Simulation summary

According to r²SCAN, CMn3Zn [Pm-3m] (remark: the magnetic order is undecided) has a magnitude of the spin polarization at the Fermi level of 13 % and a ferromagnetic stabilization energy relative to the lowest competing magnetic order of 2 meV per magnetic atom.
According to r2SCAN+U+rVV10, goethite (FeO(OH)) [Pnma] has a magnetic moment of 0.0 μB/atom.